Ge3C [C2/m] by PET-OMAD-S (machine-learned potential) => minimum optical phonon frequency ω_min at the Γ point (imaginary modes negative) 70.68 cm^-1
GaZnSbTe [R3m] by PET-MAD-S 1.6 (machine-learned potential) => minimum optical phonon frequency ω_min at the Γ point (imaginary modes negative) 44.89 cm^-1, average κL at 300 K 18.65 W/m·K, κ_lat ⊥ c at 300 K 18.81 W/m·K, κL along the c axis at 300 K 18.35 W/m·K, κl,avg (300 K, no isotope scattering) 19.26 W/m·K
IrCa2H5 [I4mm], on the lattice of Sr2IrH5 by vdW-DF-C09 => minimum optical phonon frequency ω_min at the Γ point (imaginary modes negative) 110.8 cm^-1
SnGeSi4 [P3m1] by GFN1-xTB (tight binding) => minimum optical phonon frequency ω_min at the Γ point (imaginary modes negative) 43.46 cm^-1
Hg5SSeTe3 [R3m], -1% uniaxial strain along [0001] by Stillinger-Weber (force field) => minimum optical phonon frequency ω_min at the Γ point (imaginary modes negative) 22.74 cm^-1
MgPt4PdSb [P4/mmm] by DFT-HSE06 => minimum optical phonon frequency ω_min at the Γ point (imaginary modes negative) 73.46 cm^-1
Pt2NbMg [P4/mmm] by DFT-r2SCAN => minimum optical phonon frequency ω_min at the Γ point (imaginary modes negative) 90.01 cm^-1
AgInTe2 [R3m] by DFT-PBEsol => minimum optical phonon frequency ω_min at the Γ point (imaginary modes negative) 25.44 cm^-1
CuRb3I2 [Immm] by DFT-PBEsol => minimum optical phonon frequency ω_min at the Γ point (imaginary modes negative) 34.10 cm^-1, orientationally averaged electronic relative permittivity εr,∞ 3.371, long-wavelength index of refraction (isotropic average) 1.836
Ga2In2SbAs3 [R3m] by PET-OMat-S (machine-learned potential) => minimum optical phonon frequency ω_min at the Γ point (imaginary modes negative) 33.26 cm^-1, average κL at 300 K 11.92 W/m·K, κ_lat ⊥ c at 300 K 12.83 W/m·K, κl,avg (300 K, no isotope scattering) 11.99 W/m·K
InBiS3 [P2_1/m], +1.6% biaxial strain in the (010) plane, other dimensions held by DFT-r2SCAN => minimum optical phonon frequency ω_min at the Γ point (imaginary modes negative) 41.18 cm^-1, orientationally averaged electronic relative permittivity εr,∞ 8.450, long-wavelength index of refraction (isotropic average) 2.907
AlGa3P2Sb2 [P3m1] by DFT-r2SCAN => minimum optical phonon frequency ω_min at the Γ point (imaginary modes negative) 39.98 cm^-1